First-principles data

- orthorhombic LaRh(010)/tetragonal CuPN<sub>2</sub>(101) interface: r2SCAN+rVV10 minimum interfacial distance 2.26 angstrom, interface dipole barrier -2.05 eV
- hexagonal Lu(0001)/monoclinic BiSe<sub>2</sub>(100) interface: r2SCAN+rVV10 minimum interfacial distance 2.57 angstrom, interface dipole barrier -1.26 eV